DFT results

According to r2SCAN+U, RaAg2MnV2O8 in #147 has a crystal density of 6.06 g/cm^3 and an E_compound − E_competing phases of 1 meV atom⁻¹.
According to r2SCAN, Sn3SiO8 in Immm has a volume per atom of 11.0 Å^3/atom.
According to r2SCAN+rVV10, the (20-1) surface of AgHg2InSe4 in Cm has a specific surface energy of 0.31 J/m2.
At the r2SCANh level, Cu2MgSiSe2S2 in #5 shows a calculated smallest valence-to-conduction band separation at the same k-point of 2.42 eV, a calculated fundamental gap including spin–orbit effects of 2.41 eV, a crystal density of 4.13 g/cm^3 and an E_compound − E_competing phases of 2 meV atom⁻¹.
According to r2SCAN, Pd3Zn4 in #71 has a net spin moment of 0.00 μB per atom.
According to r2SCAN+rVV10, Al5Sb3Te3 in #25 has a formation energy per atom of -0.36 eV per atom.
At the r2SCAN level, TlV2Cl8 in C2/m (remark: the magnetic order is undecided) shows a largest atomic magnetic moment of 1.28 Bohr magnetons, a net magnetization of 0.10 T, an unsigned degree of spin polarisation at EF of 100 % and an energy gain of the FM state over the most stable alternative spin configuration of 2 meV per magnetic atom.
According to DFT (r2SCAN), LiCrGe2O6 in #15 (start: r²SCAN) has an Eg (r2SCAN starting point of G0W0) of 2.67 eV.
According to r2SCAN+rVV10, ordered Mg0.5Hg0.25Zn0.25Te in #121 has a LTC in the direction of easiest heat flow at 300 K from the phonon Boltzmann equation at the r2SCAN level of 2.08 W/m-K and a κL/κL,bulk for 50 nm grains at 300 K (r2SCAN+vdW) of 51.7 %.
According to r2SCAN+rVV10, Hf3SnO8 in Immm has a formation energy per atom of -3.33 eV per atom.
According to HSE06, with r2SCAN's spin-orbit correction, Ba4Ge2Te5Se3 in P1 has a calculated photodiode Eg of 1.33 eV.
According to r2SCAN, MgAs2 in I4122 (temperature: 300, grain: 1) has a κph ∥ c (300 K, BTE, r2SCAN) of 9.17 W/m-K.